## Nb₂GeO₆ in Cc
r²SCAN results
total (electronic + ionic) dielectric constant: 36.7

## AgCuAl₂Te₄ in I4̄2m
GGA-PBEsol results
remark: doubtful
total (electronic + ionic) dielectric constant: 11.8

## La2Si2O7 in C2/m
GGA-PBEsol results
total (electronic + ionic) dielectric constant: 10.9

## Mg2AlGa3O8 in Cm
GGA-PBEsol results
total (electronic + ionic) dielectric constant: 10.2

## Cs₂SnCl₂I₂ in I4/mmm
GGA-PBEsol results
remark: doubtful
total (electronic + ionic) dielectric constant: 23.3

## Cu₃VSTe₃ in R3m
GGA-PBEsol results
remark: doubtful
total (electronic + ionic) dielectric constant: 12.0

## GaAl₄NAs₄ in Cm
r2SCAN+D3(BJ)-ATM results
remark: doubtful
total (electronic + ionic) dielectric constant: 12.6

## NaCu₃ZrTeSeS₂ in Cm
GGA-PBEsol results
total (electronic + ionic) dielectric constant: 9.2

## Li₂MgZrS₄ in P2/m
GGA-PBEsol results
remark: doubtful
total (electronic + ionic) dielectric constant: 29.3

## ordered Zn₀.₅Cd₀.₅SnO₃ in R3
GGA-PBEsol results
remark: doubtful
total (electronic + ionic) dielectric constant: 15.9

## BeCdZnTe3 in P3m1
GGA-PBEsol results
remark: doubtful
total (electronic + ionic) dielectric constant: 10.9

## BiAl₂BO₆ in C2
GGA-PBEsol results
total (electronic + ionic) dielectric constant: 16.4

## MgHg₂S₃ in Cmc2₁
GGA-PBEsol results
remark: doubtful
total (electronic + ionic) dielectric constant: 13.9

## KAlTi₂O₆ in C2/c
GGA-PBEsol results
total (electronic + ionic) dielectric constant: 9.8

## Y4Cd2MgZnAs4O4 in I-42m
GGA-PBEsol results
remark: doubtful
total (electronic + ionic) dielectric constant: 27.9

## ScAsO4 in Cmcm
GGA-PBEsol results
total (electronic + ionic) dielectric constant: 12.8

## Rb₅CuBiSb in R3m
GGA-PBEsol results
remark: doubtful
total (electronic + ionic) dielectric constant: 15.5

## ordered Al₁.₅In₀.₅O₃ in C2/m
GGA-PBEsol results
total (electronic + ionic) dielectric constant: 14.5

## AlGaTeSe4 in I-4
GGA-PBEsol results
total (electronic + ionic) dielectric constant: 17.8

## NaIn₂BiI₆ in R3
GGA-PBEsol results
total (electronic + ionic) dielectric constant: 14.2

## K₂SeSO₈ in P1
GGA-PBEsol results
total (electronic + ionic) dielectric constant: 5.6

## BaSeS in Cc
GGA-PBEsol results
remark: doubtful
total (electronic + ionic) dielectric constant: 11.9

## RbK₂H₂F in I4/mmm
GGA-PBEsol results
total (electronic + ionic) dielectric constant: 7.6

## Be₄SbAsN₆ in Cm
GGA-PBEsol results
total (electronic + ionic) dielectric constant: 10.7

## Na₂LaSbTe₃S in Pm
GGA-PBEsol results
total (electronic + ionic) dielectric constant: 26.3

## MgCu₂SiS₂Se₂ in Fmm2
GGA-PBEsol results
remark: doubtful
total (electronic + ionic) dielectric constant: 9.9

## MgGaAlSe₂S₂ in C2
GGA-PBEsol results
total (electronic + ionic) dielectric constant: 8.6

## Mg₂InSbO₆ in R3
GGA-PBEsol results
total (electronic + ionic) dielectric constant: 11.3

## LiTaO₂ in P6₃/mmc
GGA-PBEsol results
total (electronic + ionic) dielectric constant: 13.9

## MgSiPAs in I2₁2₁2₁
GGA-PBEsol results
remark: doubtful
total (electronic + ionic) dielectric constant: 12.0

## Mg2Ge2P3Sb in C2
GGA-PBEsol results
remark: doubtful
total (electronic + ionic) dielectric constant: 14.1

## ordered InSb₂O₄Br₀.₅Cl₀.₅ in I4/mmm
GGA-PBEsol results
total (electronic + ionic) dielectric constant: 28.2